Task: estimate the GGA-PBEsol result for triclinic In2Ga4ScAlO12 [P1] (remark: doubtful: it includes the strain energy of another functional's geometry).
Answer: mixing energy relative to InGa2AlO6 and InGa2ScO6 in the Cm structure 5.157 meV/atom